Computed values

[r2SCAN+rVV10] ZrMo2O8 (001)/Sr2Nb2O7 (010) junction: ideal work of separation = 0.96 J m-2, minimum interfacial distance = 2.06 Å, interfacial dipole = 0.83 eV
[r2SCAN+rVV10] CoSe (2L) (remark: this method failed a lab check: work of separation): W_sep = 0.415 J m-2
[r2SCAN+rVV10 with HSE06 band edges] Zn2SiO4 (11-20) with a B4C (010) overlayer: band offset VBM(film) − VBM(substrate) = 1.94 eV, band offset CBM(film) − CBM(substrate) = 0.87 eV
[r2SCAN+rVV10] LaYO3 (100)/WC (10-10) junction (remark: this method missed its lab check): out-of-plane high-frequency dielectric constant of the film = 4.32
[r²SCAN] amorphous Al2O3 with a La overlayer (remark: a learned potential made the glass): work function of the separated electrode = 2.750 eV
[HSE06 with spin–orbit coupling] junction between AlAs1−xPx (x = 0.3125) and GaAs grown on GaAs(110): band offset CBM(second layer) − CBM(first layer) = 0.007 eV, band offset VBM(first layer) − VBM(second layer) = -0.685 eV, theoretical E_g(first layer) = 1.983 eV, theoretical E_g(second layer) = 1.304 eV
[r2SCAN+rVV10] P4/nmm LaOBr(001) on I4/mmm Ca2ZnN2(001): ideal work of separation = 0.31 J m-2, minimum interfacial distance = 3.29 Å, interfacial dipole = 0.98 eV
[r2SCAN with HSE06 band edges] YB12/c-BN (001) interface (remark: this method failed its lab check): Φ_Bn = 3.37 eV, Φ_Bp = 2.41 eV
[HSE06 with spin–orbit coupling] junction between In0.625Al0.25Ga0.125P and In0.75Al0.25As0.8125P0.1875 grown on InP(001): band offset CBM(second layer) − CBM(first layer) = -0.384 eV, band offset VBM(first layer) − VBM(second layer) = -0.288 eV, theoretical E_g(first layer) = 1.729 eV, theoretical E_g(second layer) = 1.058 eV
[r2SCAN with hybrid band edges] interface between amorphous Hf0.5Zr0.5O1.45N0.36 and Si (remark: a learned potential made the glass; this method failed its lab check): conduction-edge offset (insulator relative to the semiconductor) = 1.124 eV, valence-edge offset (hole barrier) = 2.072 eV
[r2SCAN+rVV10] monolayer MoS2 on Y(0001): unrelaxed work of adhesion = 1.954 J m-2, vertical separation d_z at the interface = 2.296 Å, work function Φ of the contact = 3.345 eV, sheet-induced vacuum level shift = 1.383 eV
[r2SCAN+rVV10] Pm-3n Mo3Ge(111) on C2/c Y2SiO5(10-1): minimum interfacial distance = 1.99 Å, interfacial dipole = 1.05 eV